Computed values

Formula, Symmetry, System, Theory, Remark, Result
OH-terminated 4H-SiC(0001) (one OH per surface Si atom), -, "etch step (*C)3Si(OH) + H2O(g) → (*C)2Si(OH)2 + *CH (H2O breaking the Si-C back bond), cell area 0.98 nm²", RPBE//r²SCAN+rVV10, r2SCAN+rVV10 missed its lab check on barriers; a higher saddle may lie on the way; on the hexagonally stacked one of this polytype's two terraces; the saddle covers only a later part of the step; the saddle covers only part of the step, reverse activation barrier 1.14 eV
AlAu, No. 11, "aluminum antisite on the gold site paired with gold interstitial, energetically most favorable configuration among those sampled, cell setting with β = 92°", r²SCAN + dilute-defect thermodynamics, not checked against measurements, "Arrhenius formation energy at 300 °C at exact stoichiometry 1.98 eV; E_f^eff (300 °C, 0.2 at.% excess Al) 1.55 eV; E_f^eff (300 °C, 0.2 at.% excess Au) 2.53 eV"
bare Mo(110), -, "bis(ethylbenzene)molybdenum adsorbed on a full inhibitor layer of acetylacetone (enol) (bound by Hacac → C5H7O2* + ½ H2; 3.3 per nm²), less one molecule per cell,, 1.54 nm² cell, gas at 10 Pa", transition-state theory on rev-vdW-DF2//r²SCAN+rVV10, not checked against measurements; with estimated vibrations, "log10(θ) at adsorption-desorption equilibrium for the intact molecule, 250 °C, reactions ignored -7.8"
dissociative ionization of gaseous SnF(OH) to SnF⁺ + OH + 2e⁻ by electron impact, -, -, B2GP-PLYP-D3(BJ)//ωB97X-D3(BJ), not checked against measurements, thermodynamic energy threshold E_thr at 0 K 11.34 eV
gas-phase dissociation SiEt(OMe) → SiEt + OCH3, -, -, CCSD(T)//ωB97X-D3(BJ), not checked against measurements, "bond strength (BDE, 0 K) 4.74 eV"
antiparallel bilayer of H-WTe2 on H-MoTe2 midway between AbA BaB and AbA CbC stacking, -, "stacking order: bottom → top, anions: uppercase, in-plane lattices: strained to match", optB86b-vdW, not checked against measurements; sensitive to the choice of valence shells, total energy relative to the AbA BaB configuration 41.49 meV per unit cell; interlayer separation measured between the facing planes of atoms 3.635 angstrom
baddeleyite-type HfO2, -, Cr_{Hf}, HSE06, -, nearest-neighbor Cr-O distance (charge state -1) 1.91 angstrom; displacement of Cr from the lattice site in charge state -1 0.26 angstrom; nearest-neighbor Cr-O distance (charge state -2) 1.96 angstrom; displacement of Cr from the lattice site in charge state -2 0.52 angstrom
clean NiAl(110) surface, -, "C atom (in a molecule with no bond to the surface; bonded to H, 2 C and Ru; one of 8 alike) of intact adsorbed Ru(EtCp)2, adsorbed at an areal density of 1.08/nm²", r²SCAN ΔSCF on r²SCAN+rVV10 geometries, not checked against measurements; the hole is probably overscreened in this small cell, "C 1s BE shift from Ru(EtCp)2 vapor (reference atom: C bonded to H, 2 C and Ru, with heavy neighbors at 1.43, 1.43 and 2.18 Å), with the work function of the surface before adsorption added -0.83 eV; final-state (screening) part of the C 1s shift (relative to C bonded to H, 2 C and Ru in gaseous Ru(EtCp)2, 1.43, 1.43 and 2.18 Å from its heavy neighbours, after adding the adsorbate-free surface's work function) -1.37 eV"
free pair of neutral cesium and bismuth atoms, -, "lowest state found, impact parameter b = 0, vs. E_cm", scalar-relativistic ωB97M-V, "not checked against measurements; lacks spin-orbit coupling, which matters here", minimum interatomic separation R_min in a collision at 1 eV 2.537 angstrom; minimum interatomic separation R_min in a collision at 3 eV 2.308 angstrom; minimum interatomic separation R_min in a collision at 10 eV 2.008 angstrom; minimum interatomic separation R_min in a collision at 30 eV 1.704 angstrom; minimum interatomic separation R_min in a collision at 100 eV 1.360 angstrom
gas-phase reaction MgCp2 + H2O → MgCp(OH) + CpH, -, -, transition-state theory on ωB97M-V//PBE0-D3(BJ), not checked against measurements; the saddle lies below the separated products; the barrier from the reactants' complex may be much higher, log10 of the pseudo-first-order rate constant in s⁻¹ at 100 Pa of co-reactant and 200 °C 0.5; log10 of the pseudo-first-order rate constant in s⁻¹ at 100 Pa of co-reactant and 300 °C 1.0; log10 of the pseudo-first-order rate constant in s⁻¹ at 100 Pa of co-reactant and 400 °C 1.4
the aqueous cleavage of the Ge-Ge bond of GeH2(GeH3)-GeH3 (a cluster model of germanium) by HF with HCl, -, "3 further explicit waters, etchant at 1 mol/L, its parts already together, an alternative to the lowest path found, dissociative path", ωB97M-V/SMD//B3LYP-D4, "this method missed its lab check; rough, as a constrained structure stands in for a saddle; ωB97M-V's barriers for Ge and SiGe are far above those from measured etch rates", activation free energy at 25 °C (largest rise from the reactants or any earlier minimum) 174.5 kJ/mol
amorphous In-Ga-Zn oxide (In:Ga:Zn = 5:1:3), -, "In atom (bonded to 6 O at 2.02 to 2.28 Å), defect-free, quenched sample 1", LAK on r²SCAN geometries, "such values missed their lab check, which had only other elements; a learned potential made the glass; the sign means little, as η is near 1", ¹¹⁵In C_Q -160 MHz
zero-bias junction of w-Ga0.67Sc0.33N(0001) with N-terminated TaN(111) on both sides, -, "thickness = 8 cation planes, lower-concentration cation in ordered zigzag chains, misfit strain applied to the rock-salt TaN electrodes, abrupt interfaces and a single domain assumed", LDA on r²SCAN+rVV10 geometries, the same calculation in r2SCAN+rVV10 missed its lab check; the electrode is strained by up to 6.5%; an electrode reconstructed; includes any change in the interface's bonding, n-type SBH difference between polarization states (away from minus toward the electrode) 0.32 eV
Si(001)-(2×1)-H surface, -, "reaction SiHSiH3(g) + H* → SiH2(SiH3)* (insertion in a surface bond) at a surface Ge atom next to Si, 2.36 nm² supercell", r²SCAN+rVV10, -, "d_Si-Ge (new bond, final state) 2.38 angstrom; d_Si-H (new bond, final state) 1.49 angstrom"
PtOCl2⁺ → O⁺ + PtCl2 in the gas phase, -, -, ωB97M-V//ωB97X-D3(BJ), not checked against measurements, E_diss at 0 K 6.10 eV
MgO, No. 225, "primary knock-on magnesium atom, 6-fold coordinated by O, 184 atoms in the cell, 0 K, knock-on direction ≈3° from [100] and 3° from an outward bond vector, O atom 2.1 Å ahead and 0.1 Å off that line", r²SCAN molecular dynamics, -, peak displacement of the struck atom (11.9 eV recoil) 0.93 angstrom; peak displacement of the struck atom (20.6 eV recoil) 1.09 angstrom; peak displacement of the struck atom (29.7 eV recoil) 1.22 angstrom; peak displacement of the struck atom (42.8 eV recoil) 1.38 angstrom; peak displacement of the struck atom (51.4 eV recoil) 1.47 angstrom; peak displacement of the struck atom (61.6 eV recoil) 1.57 angstrom